DFT results

We ran DFT (PBE) on L12 YPt3 [Pm-3m] and found that its electronic DOS in a window of about ±0.4 eV centered on the Fermi energy is 0.600 states/eV per atom. When an Ag$_{\mathrm{Ni}}$ center in B19′ NiTi (-1.5% equibiaxial strain parallel to (010), Ag doping level 25%) is calculated with DFT-LDA, the electronic DOS in a window of about ±0.4 eV centered on the Fermi energy is 1.116 states/eV per atom. When In$_3$Sb [Pmm2] is calculated with DFT-LDA, the electronic DOS in a window of about ±0.4 eV centered on the Fermi energy is 0.428 states/eV per atom. When Cd substituting for Au in L12 AuCu3 [Pm-3m] (1 in 8) is calculated with DFT (PBE), the electronic DOS in a window of about ±0.4 eV centered on the Fermi energy is 0.310 states/eV per atom.